[PBEsol] tetragonal Hf4AuS8 (space group #119), neutral gold-on-hafnium antisite defect, 26-atom cell: density of states within about 0.4 eV of the Fermi level = 0.203 states/eV per atom
[BEEF-vdW] Ta2W2Se7Te (space group Pm): density of states within about 0.4 eV of the Fermi level = 0.476 states/eV per atom
[LDA] Ti3Nb2Ru6Al (space group Pmm2) (remark: doubtful: the average over energy may be far from the value at the Fermi level itself, and can even change the other way): density of states within about 0.4 eV of the Fermi level = 0.557 states/eV per atom
[HSE06] trigonal Hf3Ta2NbC6 (space group #156): density of states within about 0.4 eV of the Fermi level = 0.202 states/eV per atom
[PBEsol] RuIr2Co (space group I-4m2): density of states within about 0.4 eV of the Fermi level = 1.239 states/eV per atom
[r2SCAN] rhombohedral Ba6Pt2PdAu (space group #146): density of states within about 0.4 eV of the Fermi level = 0.602 states/eV per atom
[PBEsol] orthorhombic La2Pt3IrSn4 (space group #21), neutral tin vacancy (site 1 of 3), 30-atom cell: density of states within about 0.4 eV of the Fermi level = 0.646 states/eV per atom
[HSEsol] tetragonal ZrIn2Ga (space group #139): density of states within about 0.4 eV of the Fermi level = 0.253 states/eV per atom